Within r2SCAN+rVV10, a surface Hf atom (bonded to 4 O, and to Cl of the adsorbate; 0.5 Å below the adsorbate-free surface's top heavy atom) beside reacted MoO2Cl2 (split into ClMoO2 (on Hf and O) and Cl (on Hf)) on bare monoclinic HfO2(001) (coverage 0.95 per nm²) (remark: the surface is metastable, as it has a lower form; other products may be lower) is found to have a distance from Hf to its nearest bonded O neighbour of 1.99 Å, a maximum bond distance r_max(Hf–O) of 2.18 Å and a bond length between surface Hf and adsorbate Cl of 2.36 Å.